DFT results

Within r2SCAN, In2AlBi3 (#8) (with the lattice vectors of In2AlSb3) is found to have a density of electronic states g(E) within roughly 0.2 eV on either side of the Fermi level of 0.385 states/eV per atom.
MgGa2Ge (#123) was studied in HSE06, where its density of electronic states g(E) within roughly 0.2 eV on either side of the Fermi level equals 0.347 states/eV per atom.
Within HSE06, Zr2RhZn (Fm-3m) is found to have a density of electronic states g(E) within roughly 0.2 eV on either side of the Fermi level of 0.780 states/eV per atom, a Fermi-surface average of v_F of 4.063 10⁵ m/s, a Voigt–Reuss–Hill shear modulus of 15.37 GPa, an E_Hill of 44.50 GPa, a second-order elastic constant C11 of 184.8 GPa and a second-order elastic constant C12 of 120.0 GPa.
Within HSE12s, Ca2Mn2Ge2C (#12) is found to have a density of electronic states g(E) within roughly 0.2 eV on either side of the Fermi level of 0.169 states/eV per atom, a spin polarisation near the Fermi level of 91.13 % and a highest spin magnetic moment among all atomic sites of 3.957 Bohr magnetons.
Within HSE06, Si4C3Ge (#215) (external pressure of 3 GPa) is found to have a density of electronic states g(E) within roughly 0.2 eV on either side of the Fermi level of 0.065 states/eV per atom.
Ta2SiGe3 (#156) was studied in optPBE-vdW, where its density of electronic states g(E) within roughly 0.2 eV on either side of the Fermi level equals 0.801 states/eV per atom.
1T-VSe2 (#164) ((0001) biaxial strain, ε = -1.6%) was studied in rVV10, where its density of electronic states g(E) within roughly 0.2 eV on either side of the Fermi level equals 0.561 states/eV per atom, its Fermi-surface average of v_F equals 3.233 10⁵ m/s, its spin polarisation near the Fermi level equals -3.75 %, its highest spin magnetic moment among all atomic sites equals 0.665 Bohr magnetons, its total energy per atom referenced to zero strain equals 3.682 meV per atom and its mean in-plane normal stress in the tension-positive convention equals -1.761 GPa.
Within r2SCAN, LaPdGa (#12) is found to have a density of electronic states g(E) within roughly 0.2 eV on either side of the Fermi level of 0.621 states/eV per atom, an intraband plasma frequency ω_p (isotropic average) of 3.739 eV and a ⟨ρλ⟩ (orientational average) of 16.45 10⁻¹⁶ Ω m².
BaMgAuGa2 (#44) was studied in r2SCAN, where its density of electronic states g(E) within roughly 0.2 eV on either side of the Fermi level equals 0.450 states/eV per atom, its intraband plasma frequency ω_p (isotropic average) equals 4.357 eV and its ⟨ρλ⟩ (orientational average) equals 17.36 10⁻¹⁶ Ω m².
Zr2Al (#139) (with the lattice vectors of Ti2Al) was studied in r2SCAN, where its density of electronic states g(E) within roughly 0.2 eV on either side of the Fermi level equals 0.670 states/eV per atom, its Fermi-surface average of v_F equals 4.522 10⁵ m/s, its intraband plasma frequency ω_p (isotropic average) equals 5.061 eV, its intraband plasma frequency ω_p (E ∥ ab) equals 5.700 eV, its unscreened plasma frequency along c equals 3.444 eV and its ⟨ρλ⟩ (orientational average) equals 9.818 10⁻¹⁶ Ω m².
Zn4Te3O (P-43m) was studied in rVV10 (remark: doubtful), where its density of electronic states g(E) within roughly 0.2 eV on either side of the Fermi level equals 0.313 states/eV per atom.
Nb5W2 (#166) was studied in LDA, where its density of electronic states g(E) within roughly 0.2 eV on either side of the Fermi level equals 0.991 states/eV per atom.
Within HSE06, Ru2InSn (#123) is found to have a density of electronic states g(E) within roughly 0.2 eV on either side of the Fermi level of 0.237 states/eV per atom, a Voigt–Reuss–Hill shear modulus of 102.2 GPa, an E_Hill of 261.9 GPa, a second-order elastic constant C11 of 332.4 GPa, a second-order elastic constant C12 of 136.2 GPa and a second-order elastic constant C13 of 128.8 GPa.
Within LDA, Y2RhCdAl4 (#38) is found to have a density of electronic states g(E) within roughly 0.2 eV on either side of the Fermi level of 0.365 states/eV per atom.
ZrHf2Ru (#99) was studied in HSE06, where its density of electronic states g(E) within roughly 0.2 eV on either side of the Fermi level equals 0.818 states/eV per atom, its Fermi-surface average of v_F equals 4.049 10⁵ m/s, its Voigt–Reuss–Hill shear modulus equals 72.78 GPa, its E_Hill equals 184.9 GPa, its second-order elastic constant C11 equals 272.8 GPa and its second-order elastic constant C12 equals 67.44 GPa.
Within LDA (VWN), Ti3In (#139) (+2% axial strain in the [001] direction) is found to have a density of electronic states g(E) within roughly 0.2 eV on either side of the Fermi level of 1.021 states/eV per atom and a Fermi-surface average of v_F of 2.355 10⁵ m/s.
Within HSE06, RhTe5 (#65) (external pressure of 1.5 GPa) is found to have a density of electronic states g(E) within roughly 0.2 eV on either side of the Fermi level of 0.440 states/eV per atom.
Within r2SCAN, MnOsAl (P4/nmm) (+2% uniaxial strain along [100]) is found to have a density of electronic states g(E) within roughly 0.2 eV on either side of the Fermi level of 0.818 states/eV per atom, a total energy per atom referenced to zero strain of 4.103 meV per atom and an axial stress under uniaxial loading (tensile positive) of 5.188 GPa.
Within HSE06, rock-salt NbC (#225) is found to have a density of electronic states g(E) within roughly 0.2 eV on either side of the Fermi level of 0.285 states/eV per atom and a Fermi-surface average of v_F of 10.40 10⁵ m/s.
Within PBEsol, Ga2AsSb (#166) is found to have a density of electronic states g(E) within roughly 0.2 eV on either side of the Fermi level of 0.452 states/eV per atom, a Fermi-surface average of v_F of 9.724 10⁵ m/s, a Voigt–Reuss–Hill shear modulus of 24.29 GPa, an E_Hill of 65.48 GPa, a second-order elastic constant C11 of 106.9 GPa and a second-order elastic constant C12 of 52.02 GPa.
VRh (P2/m) was studied in optB88-vdW, where its density of electronic states g(E) within roughly 0.2 eV on either side of the Fermi level equals 0.750 states/eV per atom.
Within LDA (VWN), MgZr2Rh (#99) (external pressure of 6 GPa) is found to have a density of electronic states g(E) within roughly 0.2 eV on either side of the Fermi level of 0.490 states/eV per atom and a Fermi-surface average of v_F of 4.060 10⁵ m/s.
LaPdAl (#187) (with the lattice vectors of LaPdGa) was studied in optB88-vdW, where its density of electronic states g(E) within roughly 0.2 eV on either side of the Fermi level equals 0.892 states/eV per atom and its Fermi-surface average of v_F equals 4.116 10⁵ m/s.
Within HISS, Ti4IrPt (#123) is found to have a density of electronic states g(E) within roughly 0.2 eV on either side of the Fermi level of 0.386 states/eV per atom.